Calculated properties

LAK on r2SCAN geometries run on amorphous indium zinc oxide with an atomic In:Zn ratio of 2:1, O atom (bonded to 3 In and 1 Zn; 3.89 Å from the defect) at an O vacancy holding one H (charge +1; as H on metal; the missing O was bonded to 4 In; nearest metals In at 1.9 Å, In at 2.1 Å, In at 2.4 Å, In at 2.6 Å and In at 3.3 Å) (remark: such values missed their lab check; a learned potential made the glass) finished: NQCC C_Q for ¹⁷O = 3.15 MHz
HSE06 hybrid DFT run on fluorine substituting for oxygen in amorphous indium gallium zinc oxide (In:Ga:Zn = 3:1:1), O site originally coordinated by four In atoms at 2.10, 2.18, 2.23 and 2.40 Å (remark: a learned potential made the glass; not checked against measurements; one site in one model; includes a lasting rearrangement of the glass) finished: Fermi level, counted upwards from the conduction band minimum, at which the ion takes two electrons and parts into a neutral O vacancy and a distant ion (charge +1) = 0.95 eV
r2SCAN+rVV10 run on α-cristobalite SiO2(101) with 4.9 single silanols per nm², reaction O-H* + Al(iBu)3 → O-Al(iBu)2* + isobutane (first ligand exchange), 1.63 nm² cell finished: position of the slab's highest filled level on the vacuum scale prior to the reaction step = -8.31 eV, energy of the slab's lowest unoccupied state relative to the vacuum level before reaction = -1.60 eV, transition-state shift in the cell's outward dipole with respect to the surface before the reaction step = 0.28 e Å
r2SCAN+rVV10 run on oxygen-vacancy–hydrogen complex near the interface of amorphous-Al2O3-capped monolayer MoS2, a-Al2O3 side of interface 1, d = 1.5 Å (remark: one site in one model; the passivant doesn't stay bonded at the defect; includes a wider rearrangement of the stack; an unsure charge correction; its depth differs with its charge; the same calculation in HSE06 missed its lab check) finished: trap energy above the valence band of 1L MoS2, +3/+1 transition = 1.58 eV
optB88-vdW on rev-vdW-DF2 geometries run on bare (0001) surface of α-Al2O3, ordered monolayer of the thiol C12H23F3S (R-SH → RS* + H*, R = 12,12,12-trifluorododecyl, H* on a surface anion), 3-molecule cell, 3.83 molecules/nm² (remark: this kind of calculation missed its lab check; such changes were mostly too negative; protons moved, so the layer isn't quite the equation's product; includes a rearrangement of the surface; a surface atom has sunk, which raises the work function, and another form may be as low) finished: Φ_coated − Φ_uncoated (step in E_vac at zero band bending) = 1.92 eV
r2SCAN ΔSCF run on amorphous In-Ga-Zn oxide (In:Ga:Zn = 1:1:2), O atom (neighbours Ga at 1.93 Å (which has 4 O), Zn at 1.97 Å (3 O), Zn at 1.99 Å (4 O), Zn at 2.05 Å (4 O); 2.57 Å from the defect) at an O vacancy holding one H (charge +1; as H on metal; the missing O was bonded to 2 In and 2 Zn; nearest metals Zn at 1.7 Å, In at 2.2 Å, In at 2.5 Å, Zn at 2.7 Å and Ga at 3.2 Å) (remark: not checked against measurements; a learned potential made the glass; without the cell's charged background, about 0.2 eV higher per unit of positive charge) finished: O 1s core-level shift (CLS) from the mean O binding energy in the pristine film = 0.97 eV
LAK with a full core hole on r2SCAN geometries run on amorphous indium gallium oxide with an atomic In:Ga ratio of 1:5, O atom (neighbours Ga at 1.83 Å (which has 4 O), Ga at 1.92 Å (5 O), Ga at 2.05 Å (5 O)), sample 1, generated by quenching, no defect introduced, smeared by 1 eV, energy axis anchored to the peak position measured for ZnO (remark: not checked against measurements; a learned potential made the glass) finished: O K-edge XAS peak cross-section (1st of 2 peaks) = 1.17 Mb, O K-edge XAS peak cross-section (peak 2 of 2) = 0.60 Mb
r2SCAN on r2SCAN+rVV10 geometries run on fluorinated monoclinic HfO2(001), with 7.6 bridging F per nm², C atom (bonded to 2 H, C and Zn, and to Hf of the surface) of intact adsorbed ZnEt2, coverage 0.95 per nm² (remark: one of several forms of this termination; the surface is metastable, as it has a lower form) finished: Bader charge on C in the ground state = -0.45 e, Bader charge on C in the core-hole state, including the charge of the hole = -1.19 e, increase in the adsorbate's Bader electron population with the core hole (an overestimate of the charge transfer) = 0.18
TASK on r2SCAN geometries run on Ge-substituted BAs (F-43m, As-site dopant fraction 6.25%, dopant concentration 2.3×10²¹ cm⁻³), periodic neutral impurities, r2SCAN lattice of the undoped host, spin-orbit coupling neglected (remark: the same calculation in HSE06 missed its lab check) finished: calculated doping-induced change in the separation of the host-like conduction and valence band edges = -0.107 eV
optB88-vdW//rev-vdW-DF2 run on Ta(CH3)3Cl2 adsorbed on Si-terminated TaSi2(10-12) precovered with 13.8 H per nm², 1.53 nm² cell (remark: the same calculation in rev-vdW-DF2 missed its lab check on clean surfaces; it binds differently on the clean surface) finished: coverage-induced change in adsorption energy from the clean surface (positive if weaker) = 0.34 eV
harmonic transition-state theory on RPBE//rev-vdW-DF2 run on dissociation of adsorbed SiH(CH3)3 into adsorbed Si(CH3)3 and H on Si-precovered Mo(110) (10.7 Si atoms per nm²), periodic surface cell of 1.12 square nanometres (remark: may be too fast, as any rise to the separated fragments isn't counted; the reactant is unbound in this method, so this means little) finished: decadic logarithm of the forward rate coefficient in s⁻¹ at 200 °C = 9.7, decadic logarithm of the forward rate coefficient in s⁻¹ at 300 °C = 10.1, decadic logarithm of the forward rate coefficient in s⁻¹ at 400 °C = 10.4
a collision-limit estimate on PBE0-D3(BJ) run on the gas-phase reaction W(CO)5(NH3) → W(CO)4(NH3) + CO (remark: not checked against measurements) finished: common logarithm of an upper bound on the high-pressure-limit rate constant in s⁻¹ at 200 °C = -2.0, common logarithm of an upper bound on the high-pressure-limit rate constant in s⁻¹ at 300 °C = 1.5, common logarithm of an upper bound on the high-pressure-limit rate constant in s⁻¹ at 400 °C = 4.0
HSE06 at r2SCAN's lattice run on zinc-blende GaAs in F-43m, #216, Be_Ga-N_As associate, charge -1, C3v symmetry, local vibrational mode: the highest of 4, shared by the defect's N and Be finished: harmonic frequency calculated in the 64-atom host supercell with one k-point = 551 1/cm
HSE06 hybrid DFT run on wurtzite GaN, B_Ga-Sc_Ga associate, minimum-energy configuration at every charge state (remark: not checked against measurements) finished: relaxation volume of the defect with charge 0 = -7.9 Å3, dE_f/dε for biaxial strain in the (001) plane, tension positive, q = 0 = 128 meV/%, strain derivative of the defect formation energy for uniaxial stress along [100] (tensile strain positive), charge state 0, minimum over defect orientations = 39 meV/%, maximum ∂E_form/∂ε over orientations, uniaxial tension along [100] with lateral relaxation, charge state 0 = 53 meV/%
r2SCAN meta-GGA run on MgO in Fm-3m, #225, Pt_Mg center, net magnetization 2 μB (q = 0), 1 μB (q = -1) (remark: such energies were too low in their lab check) finished: photon energy of vertical emission on electron capture at charge 0, if radiative = 0.10 eV, vertical photoionization energy for electron emission from charge state -1 = 3.01 eV, vertical emission energy for radiative capture of a hole by the defect in charge state -1 = 2.69 eV, vertical optical ionization energy, hole to the valence band, initial charge state 0 = 5.59 eV
r2SCAN on HSE06 geometries run on beta-Ga2O3, Pd_Ga center, charge -1, spin 1, on the Ga site with 6 O at a mean 2.00 Å, about Cs symmetry, nucleus: O with 2 Ga at 1.79 Å and 1 Pd at 2.12 Å, 2.12 Å from the atom with the most spin finished: CQ(¹⁷O) = 6.56 MHz, net unpaired spin inside the atomic Voronoi polyhedron = 0.075 electrons